Simulation summary

Crystal  Space group  System  Functional  Remark  Result
reaction SiH3N(CH3)2* → SiH2N(CH3)2* + H* on Si-terminated PtSi(011) (axes b < a < c) precovered with 3.8 CH2CHCH2 per nm²  -  1.58 nm² cell  harmonic transition-state theory on RPBE//rev-vdW-DF2  may be too fast, as any rise to the separated fragments isn't counted; the reactant is unbound in this method, so this means little  base-10 logarithm of the forward reaction rate constant in s⁻¹ at 200 °C -4.7; base-10 logarithm of the forward reaction rate constant in s⁻¹ at 300 °C -2.2; base-10 logarithm of the forward reaction rate constant in s⁻¹ at 400 °C -0.4
rhombohedral Bi2Se3  R-3m  Zn on Bi's site, with the pure elements as reservoirs  HSE06  not checked against measurements  midgap formation energy -0.16 eV; ground-state defect charge for E_F − E_V = E_g/2 -1 e; ΔE_f(q = -1) with the Fermi energy at the VBM 0.26 eV
initially bare monoclinic HfO2(-111), then modified (added HCl: 0.8 per nm²)  -  recoil ejection of HfCl from the surface, kick along the outward normal to the group HfCl as a whole with ligands that it shared with its neighbours, which has 6 Hf-O and 2 Cl-Hf bonds to the surface and whose Hf lies 1.82 Å below the highest atom, 1.31 nm² cell at 0 K  r2SCAN molecular dynamics  not checked against measurements; it passes close to another atom; a weaker kick sends it skimming sideways, and might free it in the end; the threshold for a recoil of one of its atoms alone could be quite different  ejection threshold energy, Hf leaving as HfClO2 22.5 eV
Te-doped InGaZnO4 (R3m, 11.1% of Ga sites substituted, 1.4×10²¹ cm⁻³)  -  crystal with Ga and Zn in separate layers, periodic array of neutral dopants, at the undoped r2SCAN lattice, site symmetry m, no spin-orbit coupling  LAK on r2SCAN geometries  not checked against measurements; another form is close in energy, and other methods may prefer it  calculated average energy of the lowest majority-spin dopant band in the gap above the VB edge 0.26 eV; calculated bottom of the lowest majority-spin dopant-induced band in the gap, with respect to the VBM 0.02 eV; calculated E_top − E_VBM of the lowest majority-spin in-gap impurity band 0.31 eV; fractional occupation of the lowest-energy majority-spin impurity band in the gap 100 %; fraction on Te of the lowest majority-spin impurity band in the gap 20 %; tellurium-neighbour weight of the lowest majority-spin impurity band in the gap 51 %